thermal ALD of TiSi on Si-terminated TiSi(210) (axes b < c < a) from TiCpCl3, then SiH3N(CH3)2, doses: 10 Pa for 2 s then 100 Pa for 10 s, with 5 s purges by a mean-field microkinetic model on rev-vdW-DF2 (worse than guessing on published processes) (remark: this model missed its lab check; the model has no sink for the precursor's carbon, so any that stays limits growth; some by-products' volatility is assumed; no growth of TiSi, with solid C favoured; that may be false, as this functional puts deposition too far uphill) -> net Si growth per cycle (100 °C) 0.00 atoms/nm², net Ti growth per cycle (100 °C) 0.00 atoms/nm², net Si growth per cycle (300 °C) 0.00 atoms/nm², net Ti growth per cycle (300 °C) 0.00 atoms/nm², net Si growth per cycle (400 °C) 0.028 atoms/nm², net Ti growth per cycle (400 °C) 0.014 atoms/nm²
thermal ALD of TiSi2 on Si/Ti-terminated C54-TiSi2(131) (axes a < b < c) from Ti(CH3)2Cp2, then SiH4, doses: 10 Pa for 2 s then 100 Pa for 10 s, with 5 s purges by a mean-field microkinetic model on rev-vdW-DF2 (worse than guessing on published processes) (remark: this model missed its lab check; the model has no sink for the precursor's carbon, so any that stays limits growth; saturation is unsure, as dense layers rebuild the surface; no growth of TiSi2, with solid C favoured; that may be false, as this functional puts deposition too far uphill) -> net Si growth per cycle (200 °C) 0.00 atoms/nm², net Ti growth per cycle (200 °C) 0.00 atoms/nm²
thermal ALD cycle Mo(CO)6 → purge → SiH4 → purge → H2 → purge for MoSi2 on Si-terminated MoSi2(112) of the tetragonal phase, doses: 10 Pa for 2 s then 100 Pa for 10 s then 100 Pa for 10 s, with 5 s purges by a mean-field microkinetic model on optB88-vdW//rev-vdW-DF2 (worse than guessing on published processes) (remark: this model missed its lab check; the model has no sink for the precursor's carbon, so any that stays limits growth; saturation is unsure, as dense layers rebuild the surface; no growth of MoSi2; that may be false, as this functional puts deposition too far uphill) -> net Si growth per cycle (200 °C) 0.0051 atoms/nm²
thermal ALD of Ti5Si3 on Si/Ti-terminated Ti5Si3(0001) from Ti(N(CH3)2)4, then SiH4, doses: 10 Pa for 2 s then 100 Pa for 10 s, with 5 s purges by a mean-field microkinetic model on r2SCAN+rVV10//rev-vdW-DF2 (worse than guessing on published processes) (remark: this model missed its lab check; the model has no sink for the precursor's carbon, so any that stays limits growth; no growth of Ti5Si3, with solid SiC favoured; that may be false, as this functional puts deposition too far uphill) -> net Si growth per cycle (300 °C) 0.00 atoms/nm², net Ti growth per cycle (300 °C) 0.00 atoms/nm², net Si growth per cycle (400 °C) 0.00 atoms/nm², net Ti growth per cycle (400 °C) 0.00 atoms/nm²